Computed values

K3NiSiO5 (Cmc2_1, #36) was studied in r²SCAN, where its volume equals 16.7 Å³/atom.
CsRhF7 (R3) was studied in r²SCAN, where its volume equals 18.2 Å³/atom.